According to r²SCAN, Rh in an interstitial position (Rh_i) in ZB GaAs (net spin 1 μB at charge 0 and 0 μB at charge -1) has a configuration coordinate displacement ΔQ for the 0/-1 transition of 7.58 amu^½ Å and a largest atom displacement on changing charge state, 0/-1 of 0.66 Å. According to r²SCAN+rVV10, rock salt Al0.75Sc0.25N with C on 2.08% of the anion sites and O on 2.08% of the anion sites (stress-free, one quasi-random Al36Sc12CN46O cell) has a V/N_cation of 18.19 Å^3. According to r²SCAN+rVV10, an orthorhombic (Pca2_1) Hf0.5Zr0.5O2(111) ferroelectric capacitor with Ru(0001) electrodes at zero bias (6 cation planes thick, ordered alloy, hcp Ru strained to fit the film, abrupt single-domain model, polarization counted from cubic fluorite, with Ta in place of the metal of the electrode's first plane at its top interface, polarized away from the top interface) (remark: not checked against measurements) has a mean out-of-plane polar cation–anion displacement δz in the bulk crystal of 0.17 Å. At the r²SCAN + transition-state theory level, interstitial H in amorphous Ga-Zn oxide (Ga:Zn = 1:2) (mean over samples) (remark: a learned potential made the glass; the activation energy is too high, to judge by measurements) shows a lg(D / cm² s⁻¹) at 100 °C for q = +1 of -18.2. At the rev-vdW-DF2 level, adsorbed SiH4 + adsorbed Br → adsorbed SiH3 + adsorbed HBr on Si-terminated Mo5Si3(110) (remark: this method missed its lab check) shows a reaction barrier referenced to the separately adsorbed reactants of 1.83 eV. At the r²SCAN+rVV10 level, the band of the symmetric Si-O stretch of OH bonded to Si (one mode per cell) at the reacting site before the step O-H* + (O)2Hf(NEtMe)2* → (O)3Hf(NEtMe)* + HNEtMe (earlier: Hf(NEtMe)4 binds at O-H and loses NEtMe as HNEtMe, then the grafted group loses NEtMe as HNEtMe to another O-H) on amorphous SiO2 with 4.1 OH per nm² (1.5 nm² cell) (remark: such values missed their lab check in r2SCAN+rVV10; one small patch, and a learned potential made the glass) shows an ω_harm of 907 1/cm. At the r²SCAN+rVV10 level, a free-standing (100) film of 6 cation layers cut from β (C2/m) Ga2O3 (indexed on a 12.2 × 3.0 × 5.8 Å cell, 2×1 cell, bare, doped with 1 Mg for Ga and 1 interstitial H per 35 Å² cell, dopants in the second cation layer) (remark: not checked against measurements) shows an average effective coordination number (ECN) of magnesium atoms of 5.8, an average nearest-neighbor bond length of Mg of 2.069 Å, a mean net atomic charge of Mg from Bader analysis of 1.69 e, a minimum separation d_min between magnesium and hydrogen atoms of 2.84 Å and a mean change in the vectors of bonds distant from the dopant sites of 0.01 Å. According to rev-vdW-DF2//r²SCAN+rVV10, the reaction Sc* + BCl3(g) → [1 B in Sc's place]* + ScCl3(g) at a top Sc atom (originally bonded to 5 O) on bare bixbyite-type Sc2O3(111) (1.67 nm² cell) (remark: not checked against measurements) has a ΔE_rxn of the conversion of 1.31 eV. At the GGA-PBEsol level, a single Cr adatom at a close-packed step of Pt(100) (remark: the same calculation in r2SCAN+rVV10 missed its lab check on metal adatoms) shows an adsorption energy at the base of the step, with respect to an isolated atom (negative means binding) of -4.956 eV. At the RPBE on rescaled r²SCAN geometries level, F in an interstitial position (F_i) in TiTaN2 (I4_1/amd) (under 1 bar each of HF and H2, if no compound forms) (remark: not checked against measurements; the real crystal is probably full of vacancies, unlike this ideal one) shows a log10 of the equilibrium concentration of dissolved F in atoms per host atom at 100 °C of -65.3, a log10 of the equilibrium concentration of dissolved F in atoms per host atom at 400 °C of -38.1 and a log10 of the equilibrium concentration of dissolved F in atoms per host atom at 800 °C of -25.4. According to r²SCAN, a Zn atom (with a share of the trapped electrons; neighbours O at 2.03, 2.14, 2.21 and 2.49 Å; nearest metal Zn at 2.58 Å; 1.62 Å from the defect) at an O vacancy (charge 0; the missing O was bonded to 3 Zn; nearest metals Zn at 1.6 Å, Zn at 1.7 Å, Zn at 2.1 Å, Zn at 3.0 Å and Zn at 3.0 Å) in amorphous indium gallium zinc oxide with an atomic ratio of In:Ga:Zn = 1:1:4 (remark: a learned potential made the glass) has an increase in s-electron count within the atomic sphere relative to the same atom without the defect of 0.05. According to PBEsol on r²SCAN+rVV10 geometries, the short-circuited Pt/o-Hf0.5Zr0.5O2/Pt heterostructure (polar Pca2_1 phase, all layers (111)-oriented) (6 cation planes thick, ordered alloy, fcc Pt strained to fit the film, abrupt single-domain model, polarization counted from cubic fluorite, with 1/2 O added and 1/2 H added for each outermost cation at its top interface) (remark: not checked against measurements; an electrode reconstructed) has a difference in average electron barrier height of the two interfaces (polarization up minus down) of 0.00 eV and an energy difference between polarization states (up minus down) of -0.21 J/m2. According to r²SCAN with a full core hole, an O atom (neighbours Ga at 1.85 Å (which has 4 O), Ga at 1.90 Å (3 O), In at 2.16 Å (5 O); 2.93 Å from the defect) at an O vacancy (charge 0; the missing O was bonded to 1 In, 1 Ga and 1 Zn; nearest metals Ga at 1.6 Å, Zn at 1.6 Å, In at 1.9 Å, Ga at 3.5 Å and Ga at 3.6 Å) in amorphous InGaZnO4 (cooled at 3 K/ps) (1 eV broadening, energy scale calibrated to ZnO's measured peak) (remark: not checked against measurements; a learned potential made the glass) has an absolute height of the 1st of 3 peaks in the oxygen K-edge absorption spectrum of 1.20 Mb, a peak absorption cross section at the oxygen K edge (2nd peak out of 3) of 0.87 Mb and a σ_peak (O K-edge XAS, peak 3 of 3) of 0.53 Mb. According to PBEsol on rescaled r²SCAN geometries, the V_Ti–S complex in TiSi2 (Cmcm) (remark: not checked against measurements) has a common logarithm of the vacancy content per matrix atom that puts half of the S in S–vacancy complexes at 100 °C of -42.7, a common logarithm of the vacancy content per matrix atom that puts half of the S in S–vacancy complexes at 400 °C of -23.8 and a common logarithm of the vacancy content per matrix atom that puts half of the S in S–vacancy complexes at 800 °C of -15.1. According to r²SCAN, Si on Al's site in PtAl2 (Fm-3m) (remark: not checked against measurements) has a solution energy of Si relative to bulk Si and bulk Al of 0.49 eV. At the DD-r²SCAN level, Be on Ga's site next to F on O's site in beta-Ga2O3 (C2/m) (in its lowest form at each charge) (remark: not checked against measurements) shows an E(+/0) - E_VBM of 1.18 eV, a pressure coefficient of the energy separation from the VBM up to the (+1/0) level of -9 meV/GPa and a pressure coefficient of the (+1/0) transition level relative to the conduction band, as depth below the CBM of 54 meV/GPa. At the r²SCAN level, a Ga atom (bonded to 4 O; 3.93 Å from the defect) at interstitial H (charge -1; as H on metal; nearest metals Ga at 1.5 Å, Zn at 2.2 Å, Ga at 2.7 Å, Ga at 3.2 Å and Zn at 3.7 Å) in amorphous Ga-Zn oxide (Ga:Zn = 2:1) (remark: not checked against measurements; a learned potential made the glass; usually not the lowest form at this charge; without the cell's charged background, about 0.2 eV higher per unit of positive charge; with the core hole its sign may differ) shows an initial-state Ga 1s core-level shift (CLS) from the mean Ga binding energy in the defect-free film of -0.41 eV and a defect-induced initial-state shift in the Ga 1s binding energy of the same atom of -0.12 eV. According to transition-state theory on RPBE//r²SCAN+rVV10, the etch step (*Ge)GeH2F + HCl(g) → *GeH + GeH2ClF(g) (HCl breaking the last Ge-Ge back bond) on H-Ge(111) surface with each top Ge atom singly terminated (1.25 nm² cell) (remark: r2SCAN+rVV10 missed its lab check on barriers) has a log10 of the reaction rate per free site in s⁻¹ from the gas phase at 1 Torr and 25 °C of -23.1, a log10 of the reaction rate per free site in s⁻¹ from the gas phase at 1 Torr and 250 °C of -12.0 and a log10 of the reaction rate per free site in s⁻¹ from the gas phase at 1 Torr and 600 °C of -6.0. According to optB88-vdW//rev-vdW-DF2, the surface reaction ScBr3(ads) → ScBr2(ads) + Br(ads) on Al/Sc-terminated Al3Sc(111) initially covered with 10.3 H adatoms per nm² (1.16 nm² cell) (remark: the same calculation in rev-vdW-DF2 missed its lab check on clean surfaces' barriers; the barrier may be too high, as the path starts above the reactants' lowest state; no saddle was found on the path) has a peak energy of the proposed reaction pathway with respect to the adsorbed reactant of 1.06 eV, an E_max(proposed path) − E(gas-phase reactant) of -1.73 eV and a change in peak energy of the proposed reaction pathway from the clean surface, both referenced to the gas phase of 0.75 eV. At the HSE level, oxygen vacancy in amorphous indium–zinc oxide (In:Zn atomic ratio 5:1) (remark: a learned potential made the glass; not checked against measurements; the RPA puts such levels lower in energy; some of its traps are shallow in r2SCAN, and may ionise in a larger cell; leaves out sites that trap nothing; at some sites another trap is over 1 eV lower) shows a site-to-site standard deviation of the +2/0 thermodynamic transition level of 0.46 eV. According to harmonic transition-state theory on r²SCAN+rVV10//rev-vdW-DF2, the reaction Rh(EtCp)(CO)2* → Rh(CO)2* + (EtCp)* on Rh(111) precovered with 10.2 H per nm² (1.57 nm² cell) (remark: the same calculation in rev-vdW-DF2 missed its lab check on clean surfaces' barriers; DFT didn't follow the whole path; the slab's lower magnetic state isn't used; may be too fast, as any rise to the separated fragments isn't counted) has a log10 kf(200 °C) in s⁻¹ of 5.5, a log10 kf(300 °C) in s⁻¹ of 6.9, a log10 kf(400 °C) in s⁻¹ of 7.9 and a log10 of the reactive sticking coefficient at 300 °C, neglecting site blocking by the layer of 0.0. At the LAK on r²SCAN geometries level, an In atom (bonded to 6 O; 2.49 Å from the defect) at interstitial H (charge +1; as a hydroxyl; nearest metals In at 2.5 Å, Ga at 2.5 Å, In at 2.6 Å, In at 2.7 Å and Zn at 2.8 Å) in amorphous indium gallium zinc oxide with an atomic ratio of In:Ga:Zn = 3:1:2 (remark: such values missed their lab check, which had only other elements; a learned potential made the glass) shows a C_Q(¹¹⁵In) of -188 MHz. At the ωB97M-V//ωB97X-D3(BJ) level, the gas-phase dissociative ionization e⁻ + CoEt(CO)4 → CoEt(CO)3⁺ + CO + 2 e⁻ (remark: not checked against measurements; far from the other functionals; the double hybrid and the other functionals disagree) shows a thermochemical onset at 0 K of 7.66 eV. At the r²SCAN+rVV10 level, a surface Zr atom (bonded to 5 O, and to O of the adsorbate; 0.9 Å below the adsorbate-free surface's top heavy atom) beside reacted MeOH (split into CH3O (on Zr) and H (on O)) on clean (001)-oriented monoclinic ZrO2 surface (coverage 0.93 per nm²) (remark: the surface is metastable, as it has a lower form; other products may be lower) shows a d_min(Zr–O) of 2.04 Å, a distance from Zr to its farthest bonded O neighbor of 2.30 Å and a Zr(surface)-O(adsorbate) bond distance of 2.17 Å.